Calculated properties

When Pb4IrCo3Nb4 (#215) is calculated with HSE06, the crystal density is 11.72 g/cm3, the nearest-neighbor distance averaged over all atoms is 2.605 angstrom, the lattice parameter a is 6.058 angstrom, the mean bond length at the Ir site for 8-fold coordination is 2.675 angstrom and the mean bond length at the Co site for 8-fold coordination is 2.606 angstrom.